Calculated properties

crystal, symmetry, theory, log moment slope with log volume, hydrostatic bulk modulus [GPa]
orthorhombic Ba2Ga3Pt, "Pmm2, orthorhombic", r²SCAN, 1.60, 47.3
tetragonal Pt12Ti3V, "P4/mmm, tetragonal", r²SCAN, 0.49, 254
cubic IrO6Sr2Ti, "Fm-3m, cubic", r²SCAN, 0.29, 196
monoclinic CCr2Si2Zr2, "C2/m, monoclinic", r²SCAN, 4.46, 155
hexagonal BaIr3Zn2, "P6/mmm, hexagonal", r²SCAN, 1.74, 149
tetragonal C2CaCrMn, "I-4m2, tetragonal", r²SCAN, 0.61, 102
tetragonal Ge2MnRhSr, "I-4m2, tetragonal", r²SCAN, 0.55, 77.5
monoclinic Cu3Pd8, "C2/m, monoclinic", r²SCAN, 2.23, 177
orthorhombic Ir2MgO6Pd, "Cmmm, orthorhombic", r²SCAN, 0.22, 210
hexagonal AlBa6Sb2, "P-62m, hexagonal", r2SCAN+rVV10, 3.68, 22.0
Ti3NbZn8, P3m1, r²SCAN, 0.78, 126
tetragonal CaIr2V2, "I4/mmm, tetragonal", r²SCAN, 4.02, 147
tetragonal Ir3MgV2, "P4/mmm, tetragonal", r²SCAN, 2.66, 212
monoclinic As3Mn2, "C2/m, monoclinic", r²SCAN, 0.81, 59.9
SrMnBi2, I4/mmm, r2SCAN+rVV10, 0.18, 36.9
La2Zn, P4/mmm, r²SCAN, 1.75, 36.5
tetragonal CrFe2Pt, "P4/mmm, tetragonal", r²SCAN, 0.76, 175
Y2CuSi, Amm2, r²SCAN, -3.53, 77.3
rhombohedral Fe3Mn2O24P6W, "R3, rhombohedral", r2SCAN+U, 0.10, 138
Ba8SrMg2, C2/m, r²SCAN, 0.62, 9.6
tetragonal AuIn3Sc4, "P4/mmm, tetragonal", r²SCAN, 0.50, 77.9
tetragonal AgBa7O2Sb2, "I4/mmm, tetragonal", r2SCAN+rVV10, -0.02, 36.5
V2Mn3Al, P4/mmm, r²SCAN, 1.25, 83.6
Fe14GaSi, P4/mmm, r²SCAN, 0.60, 164
cubic FeGeMnNb, "F-43m, cubic", r²SCAN, 1.98, 145
tetragonal CaCoGa, "P4/nmm, tetragonal", r²SCAN, 0.99, 51.9
orthorhombic AgAl2Ca8, "Immm, orthorhombic", r²SCAN, 2.41, 25.2
tetragonal BiCe2N, "P4/nmm, tetragonal", r2SCAN+rVV10, 0.32, 61.0
Ta2Fe3Sn, P63/mmc, r²SCAN, 1.63, 168
monoclinic Cu5Mn, "C2/m, monoclinic", r²SCAN, 0.37, 144
trigonal Fe7Mn2, "P-3m1, trigonal", r²SCAN, 0.55, 140
NiCoMnS3, P21/m, r2SCAN+rVV10, 0.62, 28.9